First-principles data

Crystal  Space group  Case  experiment  Method  Remark  Result
Y3HO3ClF  P-3m1  -  -  r2SCAN+rVV10  -  atomic volume 15.2 A^3/atom
TiGeF6  P1, No. 1  -  -  r2SCAN+rVV10  -  self-trapping energy E_ST of a hole 1.56 eV; depth of the in-gap state of the self-trapped hole 3.32 eV
Li2SnGeS4  Cm, No. 8  -  -  HSE06 with spin-orbit coupling  -  HSE06 direct–fundamental gap difference including SOC 0.04 eV; HSE06 energy gap without minus with spin-orbit interaction 0.04 eV
YBiSc2(BO3)4  P1  -  -  DFT (r2SCAN)  -  shear modulus 44 GPa; Young's modulus 116 GPa
Ca2TaSbO7  Imma, No. 74  -  -  DFT (r2SCAN)  -  theoretical density 5.79 g/cc; energy above the convex hull of competing phases 11 meV atom⁻¹; cohesive energy per atom 5.97 eV/atom
Tl2CuVSe4  C2, No. 5  -  -  DD-r2SCANH with spin-orbit coupling  -  calculated energy band gap 1.46 eV
In4Al2S9  P2_1, No. 4  (0 0 1) facet  -  r2SCAN+rVV10  -  electron affinity (semilocal DFT) 4.76 eV; depth of the valence band maximum below the vacuum level in semilocal DFT 6.97 eV
NiZnGe  P6_3/mmc, No. 194  -  -  DFT (r2SCAN)  -  formation energy 0.04 eV/atom
silicon ditelluride (SiTe2)  I-43m, No. 217  (1 1 0) facet  -  DFT (r2SCAN)  -  ionization potential (IP) 5.53 eV
pyrostilpnite silver thioantimonite  -  -  -  DFT (r2SCAN)  -  shear modulus 10 GPa; Young's modulus 28 GPa
Pt2NiGa  Pmmn, No. 59  -  -  DFT (r2SCAN)  -  atomic volume 13.8 A^3/atom
ReAlGe  I4mm  (101) surface  -  DFT (r2SCAN)  may be polar  surface energy 2.36 J/m^2
lanthanum niobate (LaNbO4)  Pnma, No. 62  -  LaNbO4 (monoclinic, C2/c): density 5.906 g/cm³ (powder, X-ray density, XRD unit cell)  r2SCAN+rVV10  -  theoretical density 5.95 g/cc; cohesive energy per atom 7.17 eV/atom
Mg2CdZnS4  Pmn2_1, No. 31  -  -  DFT (r2SCAN)  -  theoretical density 3.27 g/cc; energy above the convex hull of competing phases 18 meV atom⁻¹; cohesive energy per atom 3.49 eV/atom
Cu2HgSiSe3S  Cm, No. 8  -  -  DFT (r2SCAN)  -  formation energy -0.39 eV/atom
MnSnSb2  I-42d, No. 122  (1 1 0) facet  -  RPBE  on (110), C next to Sb, O to Mn and Sb  DFT-RPBE CO2 dissociation barrier starting from the gas-phase molecule 2.17 eV; transition-state energy E_TS for dissociative adsorption of CO2 with the RPBE functional 2.17 eV
Nb3V9Au6C8  P3, No. 143  -  -  DFT (r2SCAN)  -  magnetic moment per atom 0.00 μB per atom
TaW3  Pm-3n  -  -  DFT (r2SCAN)  -  bulk modulus B 280 GPa
Ta35MoN18  Cm, No. 8  (1 1 1) facet  -  DFT (r2SCAN)  -  surface energy 2.74 J/m^2
DyAl3C3  R3m, No. 160  -  -  hybrid DFT (HSE06)  4f levels left out  calculated E_g^dir 1.88 eV; calculated electronic band gap E_g with SOC included 1.20 eV
zircon-type scandium arsenate  -  -  -  r2SCAN0  -  formation energy -2.54 eV/atom
Rb6Cu3MnTa2Se4S8  Fddd  neutral Cu vacancy, Cu-rich  -  DFT (r2SCAN)  -  formation energy E_f 0.69 eV
SrLaPTe  Pmmn  (100) surface  -  RPBE  relaxed again to a volume 10% larger than its try's  H adsorption energy (RPBE) 0.56 eV
Nb3W2Si3C  C2/m, No. 12  -  -  r2SCAN+rVV10  -  calculated energy band gap 0.00 eV
Cs2Ca6Au2PbSb3  P4mm, No. 99  -  -  r2SCAN+rVV10  -  shear modulus 13 GPa; Young's modulus 33 GPa
Ba5O4F2  P-3m1, No. 164  -  -  r2SCAN+rVV10  -  shear modulus 31 GPa; Young's modulus 82 GPa
Mg5Zn2O7  Cmc2_1, No. 36  -  -  hybrid DFT (HSE06)  -  calculated E_g^dir 4.37 eV; theoretical density 3.65 g/cc; energy above the convex hull of competing phases 62 meV atom⁻¹
KNa13Ra7Ba14Hg7As14S14  P3  -  -  DFT (r2SCAN)  -  calculated energy band gap 1.28 eV
MnNiAl2  R-3m, No. 166  -  -  DFT (r2SCAN)  -  theoretical density 5.45 g/cc; energy above the convex hull of competing phases 50 meV atom⁻¹; cohesive energy per atom 4.22 eV/atom; DOS at E_F 0.46 per eV per atom
Zr2N2Te  P6_3/mmc, No. 194  -  -  hybrid DFT (HSE06)  -  atomic volume 16.5 A^3/atom
silicon diselenide (SiSe2)  I-42d, No. 122  (1 1 0) facet  -  DFT (r2SCAN)  -  ionization potential (IP) 6.00 eV
Ca9In2O12  P1, No. 1  -  -  DFT (r2SCAN)  -  energy above the convex hull of competing phases 49 meV atom⁻¹